Simulation summary

According to DFT-r2SCAN, the (101) surface of tetragonal VSn2 in No. 140 (6.2 Å thick film) has a nearest-neighbor distance averaged over all atoms of 2.688 angstrom, an extent of the slab's atomic coordinates along the surface normal of 4.930 angstrom and a closest atom–atom distance of 2.652 angstrom.